Calculated properties

Compound & Method & Energy relative to the initial configuration [eV] \\
\hline
Si: silicon with 2 C added and 4 Si removed, in charge state −2, structure 126a18 & r2SCAN & -0.84 \\
HfO2: polar orthorhombic HfO2 with 4 C and 1 N added, and 3 O removed, in charge state +1, structure 7e15a9 & r2SCAN & -1.13 \\
SiC: 4H-SiC with 2 N added and 3 C removed, in charge state +2, structure 19b8f1 & PBEsol & -0.16 \\
BN: monolayer hexagonal BN with 3 Si added, structure 939117 & r2SCAN & -7.69 \\
Al2O3: the α-Al2O3(0001) surface with 1 O and 3 H added, structure fa7f76 & PBEsol & -3.01 \\